First-principles data

Hf₄RhCu (No. 123), (110) surface, 9.0 Å thin film by r2SCAN => ⟨dNN⟩ 2.687 Å, height difference between the highest and lowest nuclei in the film 6.735 Å, minimum distance between any two atoms 2.654 Å
BaLa₂RuO₆ (No. 148) by r2SCAN+D3(BJ)-ATM => largest local spin magnetic moment μ_spin 1.353 Bohr magnetons
Mg₂C₃ (No. 58), (001) surface, 7.4 Å thin film by AM05 => ionization energy 3.48 eV
CsH6AsC2Se2 (C2/c), Ge substituting for As, 1 in 4 by HSE06 => cell parameter a 10.06 Å, unit cell dimension b 10.41 Å, c-axis length 9.885 Å, avg. dopant–NN distance (2 neighbors) 1.946 Å, change in cell volume per atom 1.130 %